First-principles data

With r2SCAN+rVV10, we obtain for amorphous Si₀.₈₈Zr₀.₁₂O₀.₈₈N₀.₇₅ (remark: a learned potential made the glass; this method failed its lab check; its conductivities tend to be low) an Allen–Feldman κ at 600 K of 1.31 W m⁻¹ K⁻¹.
Calculations on amorphous In₂O₃-ZnO-WO₃ (35.9 mol% ZnO and 26.2 mol% WO₃, balance In₂O₃) with r2SCAN+rVV10 (remark: a learned potential made the glass; this method failed its lab check; its conductivities tend to be low) yield an Allen–Feldman κ at 100 K of 0.407 W m⁻¹ K⁻¹, an Allen–Feldman κ at 150 K of 0.523 W m⁻¹ K⁻¹, an Allen–Feldman κ at 200 K of 0.601 W m⁻¹ K⁻¹, an Allen–Feldman κ at 250 K of 0.654 W m⁻¹ K⁻¹, an Allen–Feldman κ at 400 K of 0.737 W m⁻¹ K⁻¹ and an Allen–Feldman κ at 500 K of 0.763 W m⁻¹ K⁻¹.
With r2SCAN+rVV10, we obtain for amorphous Ge34Sb34Te32 (remark: a learned potential made the glass; this method failed its lab check; its conductivities tend to be low) an Allen–Feldman κ at 100 K of 0.151 W m⁻¹ K⁻¹, an Allen–Feldman κ at 150 K of 0.157 W m⁻¹ K⁻¹, an Allen–Feldman κ at 200 K of 0.160 W m⁻¹ K⁻¹, an Allen–Feldman κ at 250 K of 0.161 W m⁻¹ K⁻¹, an Allen–Feldman κ at 400 K of 0.162 W m⁻¹ K⁻¹ and an Allen–Feldman κ at 500 K of 0.163 W m⁻¹ K⁻¹.
Calculations on amorphous Te₅₄Sb₃₆Ge₁₀ with r2SCAN+rVV10 (remark: a learned potential made the glass; this method failed its lab check; its conductivities tend to be low) yield an Allen–Feldman κ at 100 K of 0.143 W m⁻¹ K⁻¹, an Allen–Feldman κ at 150 K of 0.149 W m⁻¹ K⁻¹, an Allen–Feldman κ at 200 K of 0.151 W m⁻¹ K⁻¹, an Allen–Feldman κ at 250 K of 0.152 W m⁻¹ K⁻¹, an Allen–Feldman κ at 400 K of 0.153 W m⁻¹ K⁻¹ and an Allen–Feldman κ at 500 K of 0.153 W m⁻¹ K⁻¹.
With r2SCAN+rVV10, we obtain for amorphous In₂O₃-SiO₂-GeO₂ (34.2 mol% In₂O₃ and 29.5 mol% GeO₂, balance SiO₂) (remark: a learned potential made the glass; this method failed its lab check; its conductivities tend to be low) an Allen–Feldman κ at 600 K of 0.715 W m⁻¹ K⁻¹.
With r2SCAN+rVV10, we obtain for amorphous Sc₂O₃-doped HfO₂ (22 mol% Sc₂O₃) (remark: a learned potential made the glass; this method failed its lab check; its conductivities tend to be low) an Allen–Feldman κ at 100 K of 0.414 W m⁻¹ K⁻¹, an Allen–Feldman κ at 150 K of 0.589 W m⁻¹ K⁻¹, an Allen–Feldman κ at 200 K of 0.720 W m⁻¹ K⁻¹, an Allen–Feldman κ at 250 K of 0.814 W m⁻¹ K⁻¹, an Allen–Feldman κ at 400 K of 0.963 W m⁻¹ K⁻¹ and an Allen–Feldman κ at 500 K of 1.01 W m⁻¹ K⁻¹.
With r2SCAN+rVV10, we obtain for amorphous Ti91Bi9 oxide (remark: a learned potential made the glass; this method failed its lab check; its conductivities tend to be low) an Allen–Feldman κ at 100 K of 0.470 W m⁻¹ K⁻¹, an Allen–Feldman κ at 150 K of 0.705 W m⁻¹ K⁻¹, an Allen–Feldman κ at 200 K of 0.879 W m⁻¹ K⁻¹, an Allen–Feldman κ at 250 K of 1.00 W m⁻¹ K⁻¹, an Allen–Feldman κ at 400 K of 1.20 W m⁻¹ K⁻¹ and an Allen–Feldman κ at 500 K of 1.26 W m⁻¹ K⁻¹.
With r2SCAN+rVV10, we obtain for amorphous Zr71Ti14Al9Hf6 oxide (remark: a learned potential made the glass; this method failed its lab check; its conductivities tend to be low) an Allen–Feldman κ at 600 K of 1.23 W m⁻¹ K⁻¹.